Simulation summary

At the r2SCAN+rVV10 level, the reaction O-H* + MoO2Br2 → O-MoO2Br* + HBr at a full inhibitor layer of acetic acid (bound by AcOH + OH* → C2H3O2* + H2O; 3.4 per nm²), less one molecule per cell, on amorphous SiO2 with 4.1 OH per nm² (1.45 nm² cell) (remark: not checked against measurements; one patch of a glass that a learned potential made; the slab has a lower form) shows a transition-state level, with the zero of energy at the separated reactants of 0.06 eV, an activation barrier from the adsorbed state of 0.90 eV, a ΔE<sub>TS</sub> = E<sub>TS</sub>(with inhibitor) − E<sub>TS</sub>(without inhibitor), best site on each surface of 0.11 eV, a reaction energy before product desorption, relative to the separated reactants of -0.26 eV and a ΔE, separated reactants → separated products of 0.13 eV.